DFT-PBE predicts that the (110) full-Heusler FeCo2Ge surface (8.0 Å thin film) has a work function of 4.7 eV.
revPBE predicts that a (11-20) thin film of AgCd (about 8 Å thick, with gold in place of the outermost silver) has a work function of 3.7 eV.
DFT-r2SCAN predicts that the (110) PbBi surface (P4/mmm) (5.0 Å thin film) has a work function of 3.6 eV.
DFT-r2SCAN gives a (100) film of LiAl3 (about 10 Å thick, with Pb for the outermost Al) a work function of 3.8 eV.
DFT-PBEsol predicts that the (101) surface of γ-TiCu (P4/nmm) (8.3 Å film) has a work function of 4.0 eV.
DFT (LDA) gives the (001) Rh2Al9 surface (P21/c) (4.3 Å thin film) a work function of 4.3 eV.
DFT-PBEsol predicts that the (010) ordered Hf0.5Ti0.5Si surface (P21/m) (7.4 Å thin film) has a work function of 3.8 eV.
DFT-PBEsol gives the (010) surface of FeCoNi (Imm2) (3.5 Å film) a work function of 4.8 eV.